Simulation summary

When the H-decorated V_O near the interface between amorphous HfO2 and monolayer WS2 (1.1 Å into the amorphous HfO2 from interface 1) is calculated with HSE06+D3(BJ) (remark: one site in one model; not checked against measurements), the binding energy (positive if bound) relative to a free H atom (charge +1 before and after) is 3.83 eV.
When an O vacancy with added H near the interface of amorphous HfO2 on amorphous InGaZnO4 (1.1 Å into the amorphous HfO2 from interface 1) is calculated with r2SCAN (remark: one site in one model; the defect moves or rebonds away from this site; a lower state of another sort isn't counted; a lower structure may be missing; the passivant doesn't stay bonded at the defect; includes a wider rearrangement of the stack; not checked against measurements), the binding energy (positive if bound) relative to a free H atom (Fermi level at the VBM of amorphous InGaZnO4) is 4.89 eV, the binding energy (positive if bound) relative to a free H atom (Fermi level at mid-gap of amorphous InGaZnO4) is 4.14 eV and the binding energy (positive if bound) relative to a free H atom (Fermi level at the CBM of amorphous InGaZnO4) is 3.38 eV.
When a C dangling bond (backed by three Si) with added H near the interface of nitrided SiO2 on 4H-SiC(11-20) (0.8 Å into the 4H-SiC from interface 1) is calculated with HSE06 (remark: one site in one model; a lower structure may be missing; this method missed its lab check), the binding energy (positive if bound) relative to a free H atom (charge 0 before and after) is 4.50 eV, the binding energy (positive if bound) relative to a free H atom (Fermi level at the VBM of 4H-SiC) is 4.50 eV, the binding energy (positive if bound) relative to a free H atom (Fermi level at mid-gap of 4H-SiC) is 4.50 eV and the binding energy (positive if bound) relative to a free H atom (Fermi level at the CBM of 4H-SiC) is 2.98 eV.
We ran r2SCAN on Si on Ga's site with added H near the interface of pseudomorphic Al0.25Ga0.75N on GaN(0001) (4.2 Å into the Al0.25Ga0.75N from interface 1, the Ga face, (0001), of GaN against Al0.25Ga0.75N) (remark: one site in one model; the passivant doesn't stay bonded at the defect; not checked against measurements) and found that its binding energy (positive if bound) relative to a free H atom (charge +1 before and after) is -0.56 eV.
When an O dangling bond (backed by one Si) with added H near the interface of amorphous SiO2 on monolayer MoS2 (0.8 Å into the amorphous SiO2 from interface 2) is calculated with HSE06+D3(BJ) (remark: one site in one model; includes a wider rearrangement of the stack; a lower structure may be missing; this method missed its lab check), the binding energy (positive if bound) relative to a free H atom (charge 0 before and after) is 5.25 eV and the binding energy (positive if bound) relative to a free H atom (Fermi level at the VBM of monolayer MoS2) is 4.21 eV.
When O vacancy with added H near the amorphous HfO2/amorphous Al2O3 interface (0.1 Å into the amorphous Al2O3 from interface 1) is calculated with HSE06 (remark: one site in one model; a nearby site is lower; a lower state of another sort isn't counted; not checked against measurements), the binding energy (positive if bound) relative to a free H atom (charge +1 before and after) is 3.67 eV.
When O-site C with added H close to the a-HfO2/a-InGa3Zn2O8 interface (1.9 Å into the amorphous InGa3Zn2O8 from interface 1) is calculated with r2SCAN (remark: one site in one model; includes a wider rearrangement of the stack; an unsure charge correction; the passivant doesn't stay bonded at the defect; not checked against measurements), the binding energy (positive if bound) relative to a free H atom (Fermi level at the VBM of amorphous InGa3Zn2O8) is 4.57 eV, the binding energy (positive if bound) relative to a free H atom (Fermi level at mid-gap of amorphous InGa3Zn2O8) is 3.72 eV and the binding energy (positive if bound) relative to a free H atom (Fermi level at the CBM of amorphous InGa3Zn2O8) is 2.86 eV.
We ran HISS on O vacancy with added H near the amorphous La2O3/amorphous SiO2 interface (1.6 Å into the amorphous SiO2 from interface 1) (remark: one site in one model; not checked against measurements) and found that its binding energy (positive if bound) relative to a free H atom (charge 0 before and after) is 1.28 eV and its binding energy (positive if bound) relative to a free H atom (Fermi level at the CBM of amorphous La2O3) is 3.29 eV.